Compound & System & Theory & Remark & Average anion displacement during polarization switching, measured against the cations [Å] & Effective charge of an anion over its travel [e] \\
\hline
Ba-doped polar orthorhombic HfO$_2$ (Pca2₁) with Ba on 6.25% of cation sites and charge-compensating vacancies on 3.12% of O sites & (111) film at 0% biaxial strain, one quasi-random Hf30Ba2O62 cell, uniform polarization reversal with oxygen crossing the cation planes, through Pbcm & r²SCAN+rVV10 & - & 0.646 & -2.06 \\
Al-doped polar orthorhombic Hf$_{0.5}$Zr$_{0.5}$O$_2$ (Pca2₁) with Al on 6.25% of cation sites and charge-compensating vacancies on 1.56% of O sites & (001) film at +1% biaxial strain, one quasi-random Hf15Zr15Al2O63 cell, uniform polarization reversal with the polar and spacer layers swapping roles & r²SCAN+rVV10 & - & 0.427 & -1.92 \\
Pca2₁ Hf$_{0.5}$Zr$_{0.5}$O$_2$ with 12.5% Ti on the cation sites & (001) film at -2% biaxial strain, one quasi-random Hf14Zr14Ti4O64 cell, uniform polarization reversal with oxygen crossing the cation planes, through Pbcm & r²SCAN+rVV10 & - & 0.664 & -1.96 \\
wurtzite AlN with 8.33% Sr and 8.33% Ge on the cation sublattice & stress-free, one quasi-random Al40Sr4Ge4N48 cell, uniform polarization reversal through the layered hexagonal structure & r²SCAN+rVV10 & - & 1.214 & -2.98 \\
wurtzite AlN with 16.7% Zn and 16.7% Ti on the cation sublattice & (0001) film at +2% biaxial strain, one quasi-random Al32Zn8Ti8N48 cell, uniform polarization reversal through the layered hexagonal structure & r²SCAN+rVV10 & - & 1.076 & -3.06 \\
polar orthorhombic (Pca21) Hf0.5Zr0.5O2 with La on 3.12% of the cation sites and F on 1.56% of the anion sites & stress-free, one quasi-random Zr16Hf15LaO63F cell, uniform polarization reversal with oxygen crossing the cation planes, through Pbcm & r²SCAN+rVV10 & - & 0.705 & -2.00 \\
Hf$_{0.5}$Zr$_{0.5}$O$_2$:(Ge,Ce) in the polar Pca2₁ phase, on 3.12% and 3.12% of cation sites respectively & stress-free, one quasi-random Hf15Zr15GeCeO64 cell, uniform polarization reversal through the tetragonal structure & r²SCAN+rVV10 & - & 0.524 & -1.94 \\
Pca2₁ ZrO$_2$ with 6.25% Ce on the cation sites & (111) film at +1% biaxial strain, one quasi-random Zr30Ce2O64 cell, uniform polarization reversal with oxygen crossing the cation planes, through Pbcm & r²SCAN+rVV10 & - & 0.747 & -2.03 \\
HfO$_2$:(Mg,Nb) in the polar Pca2₁ phase, on 3.12% and 6.25% of cation sites respectively & stress-free, one quasi-random Hf29Nb2MgO64 cell, uniform polarization reversal through the tetragonal structure & r²SCAN+rVV10 & - & 0.566 & -1.96 \\
Hf$_{0.5}$Zr$_{0.5}$O$_2$:(Sc,W) in the polar Pca2₁ phase, on 6.25% and 3.12% of cation sites respectively & stress-free, one quasi-random Zr15Hf14Sc2WO64 cell, uniform polarization reversal with the polar and spacer layers swapping roles & r²SCAN+rVV10 & - & 0.568 & -1.96 \\
Gd-doped polar orthorhombic HfO$_2$ (Pca2₁) with Gd on 6.25% of cation sites and charge-compensating vacancies on 1.56% of O sites & (111) film at +3% biaxial strain, one quasi-random Hf30Gd2O63 cell, uniform polarization reversal through the tetragonal structure & r²SCAN+rVV10 & the tetragonal structure is no minimum here, so the path may pass by others & 0.447 & -1.92 \\
ZrO$_2$:(Ba,Nb) in the polar Pca2₁ phase, on 6.25% and 12.5% of cation sites respectively & stress-free, one quasi-random Zr26Nb4Ba2O64 cell, uniform polarization reversal with the polar and spacer layers swapping roles & r²SCAN+rVV10 & - & 0.544 & -1.95 \\
HfO$_2$:(La,V) in the polar Pca2₁ phase, on 6.25% and 6.25% of cation sites respectively & stress-free, one quasi-random Hf28La2V2O64 cell, uniform polarization reversal with the polar and spacer layers swapping roles & r²SCAN+rVV10 & - & 0.476 & -1.94 \\
hexagonal wurtzite Al$_{0.75}$Sc$_{0.25}$N with 4.17% anion-site P doping & stress-free, one quasi-random Al36Sc12P2N46 cell, uniform polarization reversal through the layered hexagonal structure & r²SCAN+rVV10 & - & 1.079 & -2.99 \\
polar orthorhombic (Pca21) HfO2 with Sc on 6.25% of the cation sites and compensating vacancies on 1.56% of the O sites & (111) film at -3% biaxial strain, one quasi-random Hf30Sc2O63 cell, uniform polarization reversal through the tetragonal structure & r²SCAN+rVV10 & - & 0.566 & -1.96 \\
polar orthorhombic (Pca21) HfO2 with Ti on 12.5% of the cation sites & (001) film at 0% biaxial strain, one quasi-random Hf28Ti4O64 cell, uniform polarization reversal with the polar and spacer layers swapping roles & r²SCAN+rVV10 & - & 0.559 & -1.96 \\
vacancy-compensated Y-doped Pca2₁ HfO$_2$ (Y on 12.5% of cation sites, vacancies on 3.12% of O sites) with the dopants filling adjacent cation planes normal to b in turn & stress-free, Hf28Y4O62 cell, uniform polarization reversal with oxygen crossing the cation planes, through Pbcm & r²SCAN+rVV10 & - & 0.748 & -2.01 \\
ZrO$_2$:(Mg,Nb) in the polar Pca2₁ phase, on 6.25% and 12.5% of cation sites respectively & stress-free, one quasi-random Zr26Nb4Mg2O64 cell, uniform polarization reversal with oxygen crossing the cation planes, through Pbcm & r²SCAN+rVV10 & - & 0.713 & -2.01 \\
polar orthorhombic (Pca21) HfO2 with Sr on 6.25% of the cation sites and compensating vacancies on 3.12% of the O sites & (111) film at +2% biaxial strain, one quasi-random Hf30Sr2O62 cell, uniform polarization reversal with oxygen crossing the cation planes, through Pbcm & r²SCAN+rVV10 & the polar phase is strongly distorted & 0.782 & -2.02 \\
polar orthorhombic (Pca21) Hf0.25Zr0.75O2 with Ti on 6.25% of the cation sites & stress-free, one quasi-random Zr23Hf7Ti2O64 cell, uniform polarization reversal through the tetragonal structure & r²SCAN+rVV10 & - & 0.564 & -1.97 \\
wurtzite AlN with Zr on 6.25% of the cation sites and compensating vacancies on 2.08% of the cation sites & (0001) film at -1% biaxial strain, one quasi-random Al44Zr3N48 cell, uniform polarization reversal through the layered hexagonal structure & r²SCAN+rVV10 & - & 1.159 & -2.96 \\
wurtzite GaN with Zn on 12.5% of the cation sites and W on 4.17% of the cation sites & stress-free, one quasi-random Ga40Zn6W2N48 cell, uniform polarization reversal through the layered hexagonal structure & r²SCAN+rVV10 & - & 1.269 & -2.99 \\
Ca-doped polar orthorhombic Hf$_{0.75}$Zr$_{0.25}$O$_2$ (Pca2₁) with Ca on 6.25% of cation sites and charge-compensating vacancies on 3.12% of O sites & stress-free, one quasi-random Hf23Zr7Ca2O62 cell, uniform polarization reversal with the polar and spacer layers swapping roles & r²SCAN+rVV10 & - & 0.515 & -1.96 \\